With PBEsol on r²SCAN+rVV10 geometries, we obtain for a free-standing (011) film of 8 cation layers cut from polar orthorhombic (Pca21) HfO2 (polar axis c, with 2 × (O replaced by 2 F) on each face per 37 Å² cell) (remark: not checked against measurements; includes the effect of the field from its faces' net charge) an area-normalized excess energy ΔE/2A (average of both faces, relative to the crystal and free HF and H2O at 0 K) of -0.181 J m-2 and an E_rel w.r.t. bulk monoclinic P21/c, HF(g) and H2O(g) at 0 K of 7.6 meV per cation. With r²SCAN+rVV10, we obtain for a freestanding ZrO2 membrane with (011) faces and 8 cation layers, derived from the polar oIII polymorph (Pca2_1) (polarization along c, HF adsorbed on both sides, 3 per side per 38 Å² surface cell) (remark: not checked against measurements; includes the effect of the field from its faces' net charge) a slab energy in excess of the bulk crystal and free HF at 0 K, divided by the total area of both surfaces of -0.691 J m-2 and a ΔE vs. bulk m-phase (P21/c) and free HF at 0 K of -169.3 meV per cation. Calculations on a t-Hf0.5Zr0.5O2 (100) slab in vacuum (P42/nmc, 8 cation layers) (indexed on a 3.6 × 3.6 × 5.2 Å cell, Hf and Zr in alternate planes, in-plane lattice relaxed, with areas as cut, bare) with r²SCAN on r²SCAN+rVV10 geometries (remark: not checked against measurements; the film left that phase as it relaxed, and what it became depends on the search) yield a surface excess energy per unit area relative to the parent crystal, averaged over both sides of 0.888 J m-2, an E − E(bulk monoclinic P21/c) of 370.7 meV per cation and a size of the vacuum-level shift from one face to the other of 0.00 eV.